Calculated properties

The (10-11) surface of Ca3N2 (P-3m1) (8.9 Å film) was studied in WC, where its ionisation energy equals 1.7 eV.

The (010) face of Ba7Sb4O (C2/m) (film thickness 8.5 Å) was studied in HLE16, where its ionisation energy equals 3.4 eV.

Within N12-SX, the (101) face of Ga2Te5 (I4/m) (film thickness 20.6 Å) is found to have an ionisation energy of 5.3 eV.

Within PBEsol, the (11-20) surface of Ba4N2HBr (R-3m) (10.0 Å film) is found to have an ionisation energy of 2.3 eV.